Calculated properties

Calculations on an O atom (bonded to 3 In and 1 Ga; 3.72 Å from the defect) at interstitial H (charge -1; as a hydroxyl; nearest metals In at 2.4 Å, Zn at 2.5 Å, Ga at 2.6 Å, Zn at 2.9 Å and In at 3.0 Å) in am-InGaZnO4 with LAK on r²SCAN geometries (remark: such values missed their lab check; a learned potential made the glass; the structure isn't a minimum in HSE06; it may ionize in a larger cell; metals trap two of the electrons, and in HSE06 such forms are almost never as stable as charge +1) yield a quadrupole coupling C_Q of ¹⁷O of -3.99 MHz.